Computed values

Q: What does HSE give for the (10-10) face of Sc3RuCo2Sn3 (P-62m, hexagonal) (6.4 Å film)?
A: The calculated band gap is 0.00 eV.

Q: What does r²SCAN give for a Ti-for-Zr substitution (site 2 of 2) in Zr2Nb2WC5 (Cm, monoclinic) (1 in 6)?
A: The lattice constant a is 5.537 Å, the lattice constant b is 3.197 Å, the lattice constant c is 13.16 Å, the mean distance from the doped site to its 6 nearest neighbours is 2.245 Å and the change in volume per atom is -1.346 %.

Q: What does PET-OMat-S (machine-learned potential) give for Si2CSn (Fmm2, orthorhombic) (remark: without LO-TO splitting)?
A: The highest zone-center phonon is 679 cm⁻¹.

Q: What does r²SCAN give for Mn8GaGe3 (Amm2, orthorhombic) (remark: doubtful: the average over energy may be far from the value at the Fermi level itself, and can even change the other way)?
A: The density of states within about 0.4 eV of the Fermi level is 0.669 states/eV per atom.

Task: estimate the r²SCAN result for CdSiAsP (I212121, orthorhombic).
Answer: mean electronic relative permittivity 10.41 and long-wavelength refractive index (mean over directions) 3.227

Task: estimate the r²SCAN result for a Na-for-Li substitution in LiInW2O8 (C2/c, monoclinic) (1 in 4).
Answer: lattice constant a 9.677 Å, lattice constant b 11.71 Å, lattice constant c 4.971 Å, mean distance from the doped site to its 4 nearest neighbours 2.229 Å and change in volume per atom 1.734 %

Task: estimate the rev-vdW-DF2 result for the (001) face of YAl (Cmcm, orthorhombic) (8.8 Å film) (remark: doubtful: it includes the strain energy of another functional's geometry).
Answer: surface energy 1.26 J/m²

Q: What does r²SCAN give for an Al-for-B substitution in Pd2B (Pnnm, orthorhombic) (1 in 8)?
A: The density of states within about 0.4 eV of the Fermi level is 0.259 states/eV per atom.

Q: What does GGA-PBEsol give for Cu2Al2Se2TeS (P1)?
A: The formation energy is -0.56 eV per atom.

Q: What does HSE give for Co substituting for Ru in RuAgO4 (C2/c) (1 in 4)?
A: The substitution energy is 3.06 eV.

Q: What does GGA-PBEsol give for the (101) face of ZrPd5In4 (P4/mmm, tetragonal) (13.0 Å film)?
A: The surface energy is 1.44 J/m².

Q: What does HSE give for the (010) surface of CrPdAs (Pnma) (5.7 Å film)?
A: The magnetic moment is 1.20 μB per atom.